AlBiTeO₆ in P3̄1c, trigonal was studied in r2SCAN+rVV10, where its incompressibility equals 159 GPa.
MgZnS2 in Pna21 was studied in r2SCAN meta-GGA, where its incompressibility equals 68 GPa.
Within r2SCAN+rVV10, Co2Ir in Cm is found to have an incompressibility of 269 GPa.
Within r2SCAN meta-GGA, VTaC in P3m1, trigonal is found to have an incompressibility of 250 GPa.
Sb₄Te₃ in R3̄m, rhombohedral was studied in r2SCAN+D4, where its incompressibility equals 31 GPa.
Within r2SCAN meta-GGA, BaAu2F8 in I-4 is found to have an incompressibility of 23 GPa.
Within r2SCAN meta-GGA, AlTm₂Te in Cmcm, orthorhombic is found to have an incompressibility of 69 GPa.
Within r2SCAN meta-GGA, TiPb₄O₁₀ in P1̄, triclinic is found to have an incompressibility of 153 GPa.